GaAlSbAs (Pm); r2SCAN meta-GGA (remark: doubtful: it includes the strain energy of another functional's geometry); mixing energy relative to GaAlSb2 and GaAlAs2 in the R3m structure 38.29 meV atom⁻¹